Task: estimate the r²SCAN result for Mo3PbO8 (Immm, no. 71).
Answer: ρ_calc 6.869 g/cc, mean distance to the closest neighbouring atom 2.000 Å, lattice constant a 6.527 Å, b lattice parameter 6.675 Å, length of lattice vector c 6.914 Å and average bond length from Pb to its 6 closest atoms 2.342 Å

Q: What does PBEsol give for Ta2NbCo2Mo4 (C2/m, no. 12)?
A: The ρ_calc is 11.78 g/cc, the mean distance to the closest neighbouring atom is 2.628 Å, the lattice constant a is 13.15 Å, the b lattice parameter is 3.153 Å, the length of lattice vector c is 6.872 Å and the conventional-cell β is 108.9 deg.

Task: estimate the r²SCAN result for V8Pd (I4/mmm, no. 139).
Answer: ρ_calc 7.066 g/cc, mean distance to the closest neighbouring atom 2.550 Å, lattice constant a 8.899 Å, length of lattice vector c 3.050 Å and average bond length from V to its 8 closest atoms 2.587 Å

Task: estimate the HSE06 result for Ca2AuAsO6 (C2/m, no. 12).
Answer: ρ_calc 6.101 g/cc, mean distance to the closest neighbouring atom 1.935 Å, lattice constant a 10.36 Å, b lattice parameter 5.182 Å, length of lattice vector c 4.929 Å and conventional-cell β 112.8 deg

Task: estimate the r²SCAN result for Pd2Au8InSn (P-1, no. 2).
Answer: ρ_calc 15.77 g/cc, mean distance to the closest neighbouring atom 2.816 Å, lattice constant a 5.250 Å, b lattice parameter 6.315 Å, length of lattice vector c 7.063 Å and average bond length from In to its 12 closest atoms 2.933 Å

Q: What does r²SCAN give for ordered CsKTe0.75Se0.25 (I4mm, no. 107)?
A: The ρ_calc is 3.461 g/cc, the mean distance to the closest neighbouring atom is 3.499 Å, the lattice constant a is 7.819 Å, the length of lattice vector c is 18.05 Å, the average bond length from Se to its 9 closest atoms is 3.702 Å and the average bond length from Te to its 9 closest atoms is 3.781 Å.

Task: estimate the r²SCAN result for La2PbGe2 (P4/mbm, no. 127).
Answer: ρ_calc 7.672 g/cc, mean distance to the closest neighbouring atom 2.911 Å, lattice constant a 7.838 Å, length of lattice vector c 4.441 Å and average bond length from Pb to its 4 closest atoms 3.158 Å

Q: What does rev-vdW-DF2 give for SiSbS3 (R-3)?
A: The ρ_calc is 3.512 g/cc, the mean distance to the closest neighbouring atom is 2.287 Å, the lattice constant a is 6.436 Å, the length of lattice vector c is 19.45 Å and the mean nearest-neighbour distance of S is 2.159 Å.

Q: What does r²SCAN give for Zr5Se2S2 (C2/m, no. 12)?
A: The ρ_calc is 5.880 g/cc, the mean distance to the closest neighbouring atom is 2.685 Å, the lattice constant a is 14.56 Å, the b lattice parameter is 3.614 Å, the length of lattice vector c is 9.966 Å and the conventional-cell β is 133.1 deg.

Q: What does r²SCAN give for BaZn2Al2Ga3 (Cm, no. 8)?
A: The ρ_calc is 5.520 g/cc, the mean distance to the closest neighbouring atom is 2.669 Å, the lattice constant a is 12.50 Å, the b lattice parameter is 4.289 Å, the length of lattice vector c is 7.200 Å and the conventional-cell β is 124.1 deg.

Q: What does r²SCAN give for Ga4Al2N3As2P (R3, no. 146)?
A: The ρ_calc is 4.812 g/cc, the mean distance to the closest neighbouring atom is 2.082 Å, the lattice constant a is 6.117 Å, the length of lattice vector c is 17.75 Å, the average bond length from P to its 4 closest atoms is 2.287 Å and the average bond length from As to its 4 closest atoms is 2.348 Å.

Task: estimate the r²SCAN result for Mo8Co5Ir3 (Fmm2).
Answer: ρ_calc 12.55 g/cc, mean distance to the closest neighbouring atom 2.619 Å, lattice constant a 8.666 Å, b lattice parameter 10.68 Å, length of lattice vector c 9.372 Å and average bond length from Ir to its 12 closest atoms 2.685 Å

Q: What does r²SCAN give for Ti6Cu4InPb5 (Amm2, no. 38)?
A: The ρ_calc is 9.484 g/cc, the mean distance to the closest neighbouring atom is 2.733 Å, the lattice constant a is 6.250 Å, the b lattice parameter is 12.88 Å, the length of lattice vector c is 7.363 Å and the average bond length from In to its 12 closest atoms is 3.019 Å.

Q: What does r²SCAN+rVV10 give for Mo3WO12 (Cm)?
A: The ρ_calc is 5.612 g/cc, the mean distance to the closest neighbouring atom is 1.767 Å, the lattice constant a is 7.732 Å, the b lattice parameter is 7.406 Å, the length of lattice vector c is 7.203 Å and the conventional-cell β is 107.8 deg.

Q: What does HSE06 give for KAlSeS (C2, no. 5)?
A: The ρ_calc is 2.504 g/cc, the mean distance to the closest neighbouring atom is 2.551 Å, the lattice constant a is 8.173 Å, the b lattice parameter is 11.09 Å, the length of lattice vector c is 5.954 Å and the conventional-cell β is 119.4 deg.

Q: What does r²SCAN give for Al3Ga3As2Sb4 (C222)?
A: The ρ_calc is 5.872 g/cc, the mean distance to the closest neighbouring atom is 2.702 Å, the lattice constant a is 3.102 Å, the b lattice parameter is 22.49 Å, the length of lattice vector c is 7.518 Å and the average bond length from Al to its 6 closest atoms is 2.849 Å.